Calculated properties

crystal & symmetry & method & result \\
\hline
K2Cu(SO4)Cl2 & Pnma & r2SCAN & largest atomic moment 0.62 μB; magnetisation 0.00 T; lead of parallel spins over the best other order -1 meV per magnetic atom \\
CrWO4 & Cmmm & r2SCAN+U & largest atomic moment 2.44 μB; magnetisation 0.00 T \\